First-principles data

1. FeScLa2O6 (#2), neutral point defect O_{i}, 30-atom cell, from the pure elements: GGA-PBEsol (remark: not the ground state) ΔEf 1.09 eV
2. CuK2RbCs2Sb2 (#166), neutral point defect V_{Rb}, 32-atom cell, from the pure elements: LDA (remark: doubtful: it includes the strain energy of another functional's geometry) ΔEf 0.99 eV